Calculated properties

Calculations on Al2 Cu1 O4 (Fd-3m, cubic) ([001] axis strained uniaxially by -1%) with PBEsol+DMFT (remark: doubtful: the run may have ended in a false, metastable or unconverged electronic or spin state) yield a calculated VBM–CBM gap of 4.5 eV. With r2SCAN, we obtain for Se1 Sn3 Te2 (R32, rhombohedral) a calculated VBM–CBM gap of 0.0 eV. Calculations on Cl4 Fr1 K2 Rb1 (P2/m, monoclinic) (lattice parameters set to CsRbK2Cl4 values) with DD-RSH-CAM yield a calculated VBM–CBM gap of 8.3 eV. With HSE06, we obtain for FeCuSe3 (R-3) a calculated VBM–CBM gap of 0.0 eV. Calculations on LuTaO4 (Cmc21) with PBE0 yield a calculated VBM–CBM gap of 5.8 eV. With r2SCAN, we obtain for Hf1 S3 Te1 Zr1 (P3m1, trigonal) a calculated VBM–CBM gap of 0.0 eV. With HSE12+SOC, we obtain for S4 Sn1 W1 (Cm, monoclinic) a calculated VBM–CBM gap of 0.0 eV. With rVV10, we obtain for C28H12F4N4O2S2 (P-1, triclinic) (external pressure of 2 GPa) (remark: doubtful: the cell isn't fully relaxed) a calculated VBM–CBM gap of 0.3 eV. With HSE06, we obtain for Co2 Y3 Zn4 (P-6, hexagonal) a calculated VBM–CBM gap of 0.0 eV. Calculations on Cu1 O2 Sn1 (C2/m, monoclinic) with GW (G₀W₀@r2SCAN) yield a calculated VBM–CBM gap of 2.3 eV. With PBEsol+DMFT, we obtain for Mn1 Sb4 Se8 (R-3m, rhombohedral) (+0.8% equibiaxial strain in (0001)) a calculated VBM–CBM gap of 0.0 eV. With HSE06+D3, we obtain for SnPt2S3Se3 (P3m1) a calculated VBM–CBM gap of 1.2 eV. Calculations on Al6 As1 N5 (R3, rhombohedral) (+0.5% equibiaxial strain in (0001)) with PBEsol yield a calculated VBM–CBM gap of 2.0 eV. Calculations on GeSiO4 (Cmmm) (on the lattice of SnSiO4) with B1WC yield a calculated VBM–CBM gap of 2.9 eV. Calculations on Au1 C2 Pd5 (C2, monoclinic) (lattice parameters set to NiPd5C2 values) with HSE03 yield a calculated VBM–CBM gap of 0.0 eV. Calculations on O4 Ru1 (C2/c, monoclinic) ([100] axis strained uniaxially by -1.5%) with HSE06+D3(BJ) yield a calculated VBM–CBM gap of 3.5 eV.